Simulation summary

BaMgH4 [Cmcm]
functional: HSE
theoretical smallest direct gap: 3.60 eV

SiO2: α-quartz with 1 B, 2 O and 1 H added, structure d06afe
functional: our DFT code (PBEsol)
energy relative to the initial configuration: -12.90 eV

Ge_(1−x)Si_x (x = 50%) doped with 10^17.9 cm⁻³ Al and grown at 750 °C
functional: VASP (PBEsol with hybrid band edges)
log10 of the hole concentration in cm⁻³: 17.84
acceptor ionization energy: 0.0198 eV
solute supersaturation Δμ: -0.527 eV

WSe2: monolayer WSe2 with 2 Nb added, and 1 Se and 2 W removed, structure 71b864
functional: r²SCAN
energy relative to the initial configuration: -0.41 eV

CuNb3PS4 [Pmm2]
functional: r²SCAN
average volume per atom: 17.8 Å^3/atom

Y2PBr2 [P-3m1]
functional: vdW-DF3-opt2
average volume per atom: 26.7 Å^3/atom

BaRu2Sb2 [I4/mmm], non-spin-polarized
functional: r²SCAN
crystal density: 7.86 g/cm³
E_coh: 4.47 eV/atom
density of states at the Fermi energy: 0.32 per eV per atom

Tm6ReO12 [R-3]
functional: r²SCAN
crystal elongation from the Wulff construction: 1
flatness of the minimum-surface-energy crystal shape: 1.14
fraction of the Wulff shape covered by the predominant {hkl} family: 64 %
surface energy weighted by Wulff facet area fractions: 1.09 J m⁻²
E_f of a 5 nm nanoparticle: -3.451 eV/atom
degree of sphericity of the equilibrium crystal habit: 0.86